Computed values

| Crystal | Symmetry | Method | Result | measured |
|---|---|---|---|---|
| Mg₅La₃ | Cmmm, #65 | r2SCAN | shear modulus 18.9 GPa; Young's modulus 47.9 GPa; Poisson ratio 0.27; density 3.76 g/cm³; hydrostatic bulk modulus 34.2 GPa; universal anisotropy index 3.0 | - |
| Ti3O5 | C2/m | r²SCAN+U | largest spin moment within a sphere 0.60 μB | - |
| HgBiKS₃ | P2₁/m, #11 | r²SCAN+rVV10 | mean Bader basin volume (K) 21.0 Å³; mean Bader basin volume (Bi) 23.1 Å³; mean Bader basin volume (Hg) 23.3 Å³; mean Bader basin volume (S) 31.5 Å³ | - |
| Al₂BaSe₄ | Cccm, #66 | r²SCAN+rVV10 | elastic constant (C11) 88.3 GPa; elastic constant (C12) 19.2 GPa; elastic constant (C13) 18.5 GPa; elastic constant (C22) 51.2 GPa; elastic constant (C23) 20.3 GPa; elastic constant (C33) 51.5 GPa | - |
| CaNi3P2 | C2/m | r2SCAN | reflectance (450 nm) 42 %; reflectance (550 nm) 48 %; reflectance (633 nm) 52 %; reflectance (650 nm) 53 % | - |
| ScRb₃O₃ | C2/m, #12 | HSE06 | computed least direct gap 4.02 eV; computed band gap with spin-orbit coupling 4.02 eV | - |
| NaCaI3 | P-6c2 | r²SCAN+rVV10 | electrons per atom (filled shells, I 5p) 5.7; band centre from the valence band top (filled shells, I 5p) -1.22 eV | - |
| RuCoP | P4/nmm, #129 | r2SCAN | interband ε2 (3 eV) 15; interband ε2 (5 eV) 7.6 | - |
| AlPdRhHf | F4̄3m, #216 | r2SCAN | formation energy -0.93 eV/atom | - |
| C₁₈H₂₈N₂Si₂ | P1̄, #2 | r²SCAN + spin-orbit coupling | valence spin splitting 0.00 meV; valence spin splitting coefficient α 0.00 eV Å; conduction spin splitting 0.00 meV; conduction spin splitting coefficient α 0.00 eV Å | - |
| CuPt-ordered In₀.₅Ga₀.₅P | - | GW (G0W0 from r²SCAN) | computed band gap 1.59 eV | band gap 1.85 eV (CuPt-ordered, 298 K, ordered alloy, smallest gap observed) |
| ordered Mg₀.₅Zn₀.₅ | Pmma, #51 | r2SCAN | electrons per atom (filled shells, Zn 3d) 10; band centre from the Fermi level (filled shells, Zn 3d) -7.68 eV | - |
| Al₂MgO₄ | Imma, #74 | r²SCAN shifted to the HSE06 gap | refractive index at long wavelengths 1.68; electronic permittivity 2.82; refractive index at 589 nm 1.69; birefringence at long wavelengths 0.002; birefringence at 589 nm 0.002; Abbe number 78 | Al2MgO4 (Fd-3m): electronic permittivity 3 (square of refractive index); Al2MgO4 (spinel, Fd-3m): refractive index 1.72 (visible light) |
| PtRb₂SeS | Imm2, #44 | r²SCAN+rVV10 | bulk over shear modulus 1.98; longitudinal sound speed 3.30 km/s; transverse sound speed 1.81 km/s; mean sound speed 2.02 km/s; Debye temperature 200 K; minimum lattice thermal conductivity 0.43 W/(m K) | - |
| PtMnCuS₄ | Imma, #74 | r2SCAN | states at the Fermi level 0.082 per eV per atom | - |
| KAsIF₃ | P1̄, #2 | r²SCAN shifted to the HSE06 gap | refractive index at long wavelengths 1.79; electronic permittivity 3.21; refractive index at 589 nm 1.85; birefringence at long wavelengths 0.201; birefringence at 589 nm 0.242; Abbe number 19 | - |